Within r²SCAN+U, rhombohedral LiV2F6 [R3] is found to have an atomic volume of 11.6 Å³/atom.

Within r2SCAN, SrEuTh2P4 [I-4m2] is found to have an atomic volume of 26.7 Å³/atom.